hexagonal GST-225 in #164 by HSE06@PBE -> calculated energy band gap 0.57 eV; vs experiment: optical gap = 0.5 eV (hexagonal)
SrAl$_2$HfO$_6$ (strontium aluminum hafnium oxide) in #123 by DFT (LDA) -> calculated energy band gap 2.09 eV
antifluorite sodium selenide in #225 by hybrid DFT (HSE06) -> calculated energy band gap 3.20 eV
Al$_3$Ta$_3$N$_8$ (aluminum tantalum nitride) in #166 by hybrid DFT (HSE06) -> calculated energy band gap 2.43 eV